Simulation summary

crystal, space group, case, method, mean density of states in a window of roughly ±0.4 eV centred on EF [states/eV per atom]
SrHg2Si2, #44, "aluminum-for-silicon substitution (Al_{Si}) (5-fold site), 25% Al-doped, at a (001) biaxial strain of -1.2% (ordered structure's axes)", PBE+D4, 0.303
Ga2Al2N3P, #156, "neutral phosphorus-on-nitrogen antisite (P_{N}) (site 2 of 3), 32 atoms/cell", GGA-PBEsol, 0.066
ZrSi2, #70, -, GGA-PBEsol, 0.353
A15 V3Ir, #223, "nickel-for-iridium substitution (Ni_{Ir}), doped with 25% nickel", PBEsol+SOC, 0.972